Simulation summary

| Compound | Symmetry | Functional | Result |
|---|---|---|---|
| KYZnSe3 | Cmcm, orthorhombic | r²SCAN+rVV10 | K 3p electron count per atom (filled states) 6.0; occupied K 3p band center relative to the valence band maximum -13.28 eV; Y 4d electron count per atom (filled states) 1.8; Zn 3d electron count per atom (filled states) 10; occupied Zn 3d band center relative to the valence band maximum -6.46 eV; Se 4p electron count per atom (filled states) 4.9 |
| chalcopyrite BeSiN2 | - | DFT-r2SCAN | Si 3p electron count per atom (filled states) 1.1; occupied Si 3p band center relative to the valence band maximum -4.05 eV; N 2p electron count per atom (filled states) 4.4; occupied N 2p band center relative to the valence band maximum -2.82 eV |